DFT results

crystal; space group; method; lowest optical-branch frequency at the BZ center (negative for an imaginary mode) [cm⁻¹]
V₂Ru; I4/mmm; HSE06; 195.3